formula  symmetry  system  functional  remark  result
delafossite CuInO$_2$  R-3m, no. 166  -  DFT (PBE)  -  lowest optical phonon at the zone centre (negative if imaginary) 117.1 cm⁻¹
NbSe$_2$  -  2D sheet  MACE-MPA-0 (machine-learned potential)  -  lowest optical phonon at the zone centre (negative if imaginary) 112.0 cm⁻¹
Bi4NO4Br  C2/m  -  SevenNet-0 (machine-learned potential)  -  lowest optical phonon at the zone centre (negative if imaginary) -183.0 cm⁻¹
Sc$_2$GaN$_3$  P-3m1, no. 164  -  r2SCAN meta-GGA  -  lowest optical phonon at the zone centre (negative if imaginary) 118.1 cm⁻¹; mean electronic relative permittivity 8.506; long-wavelength refractive index (mean over directions) 2.917
beta-NaS  P6$_3$/mmc, no. 194  +0.5% uniaxial strain parallel to [0001]  DFT (PBE)  -  lowest optical phonon at the zone centre (negative if imaginary) 64.01 cm⁻¹
ordered HgS$_{0.5}$Se$_{0.5}$  P3m1, no. 156  biaxially strained by -1.2% in the (0001) plane  MACE-MPA-0 (machine-learned potential)  -  lowest optical phonon at the zone centre (negative if imaginary) 23.13 cm⁻¹
SnGe2SiO8  Pmmm  -  r2SCAN meta-GGA  -  lowest optical phonon at the zone centre (negative if imaginary) 112.0 cm⁻¹
Nb3W3Co6Ni  Cm  -  PET-OMat-S (machine-learned potential)  -  lowest optical phonon at the zone centre (negative if imaginary) 85.12 cm⁻¹
WS$_2$  -  2D sheet, biaxially strained in plane by -1%  SevenNet-0 (machine-learned potential)  -  lowest optical phonon at the zone centre (negative if imaginary) 213.4 cm⁻¹
wurtzite ZnTe  -  biaxially strained by +1% in the (0001) plane  DFT (PBE)  -  lowest optical phonon at the zone centre (negative if imaginary) 39.30 cm⁻¹
ordered RuGe$_{0.5}$Si$_{0.5}$  P4/mmm, no. 123  -  SevenNet-l3i5 (machine-learned potential)  -  lowest optical phonon at the zone centre (negative if imaginary) 56.85 cm⁻¹
LaPtSb  F-43m, no. 216  -  DFT (PBEsol)  -  lowest optical phonon at the zone centre (negative if imaginary) 92.48 cm⁻¹
B2 RuAl  -  +0.8% uniaxial strain parallel to [001]  PET-MAD-S 1.6 (machine-learned potential)  -  lowest optical phonon at the zone centre (negative if imaginary) 317.7 cm⁻¹
Pb$_2$SbF  P4/mmm, no. 123  -  SevenNet-0 (machine-learned potential)  -  lowest optical phonon at the zone centre (negative if imaginary) -25.94 cm⁻¹
Ti$_4$PtSi$_3$  Pm, no. 6  -  SevenNet-l3i5 (machine-learned potential)  -  lowest optical phonon at the zone centre (negative if imaginary) 93.33 cm⁻¹
ordered Ba$_{0.5}$Sr$_{0.5}$NbO$_3$  P4/mmm, no. 123  -  SevenNet-l3i5 (machine-learned potential)  -  lowest optical phonon at the zone centre (negative if imaginary) 58.72 cm⁻¹
LiRh  P-6m2, no. 187  biaxially strained by -2% in the (0001) plane  SevenNet-l3i5 (machine-learned potential)  -  lowest optical phonon at the zone centre (negative if imaginary) 115.6 cm⁻¹
Hg4STe2Se  Pmm2  -  MACE-MPA-0 (machine-learned potential)  -  lowest optical phonon at the zone centre (negative if imaginary) 21.96 cm⁻¹
NaYAsBr  R3m, no. 160  biaxially strained by -2% in the (0001) plane  PET-OMAD-S (machine-learned potential)  -  lowest optical phonon at the zone centre (negative if imaginary) 77.71 cm⁻¹
Ag$_2$CeAs$_2$  P-3m1, no. 164  biaxially strained by -0.5% in the (10-10) plane  PET-OMat-S+D3(BJ) (machine-learned potential)  -  lowest optical phonon at the zone centre (negative if imaginary) 79.29 cm⁻¹
AgWO3  Pm-3m  -  SevenNet-l3i5 (machine-learned potential)  -  lowest optical phonon at the zone centre (negative if imaginary) 38.34 cm⁻¹
trigonal Se  P3121  -  PET-OMAD-S (machine-learned potential)  doubtful: it relaxed to a cell whose proportions differ from the given one's by over 8%  lowest optical phonon at the zone centre (negative if imaginary) 114.9 cm⁻¹
Sn$_2$GeMgO$_4$  -  2D sheet  MACE-MPA-0 (machine-learned potential)  -  lowest optical phonon at the zone centre (negative if imaginary) -88.21 cm⁻¹
NiSe  -  2D sheet, biaxially strained in plane by +2%  DFT (PBEsol)  -  lowest optical phonon at the zone centre (negative if imaginary) 60.97 cm⁻¹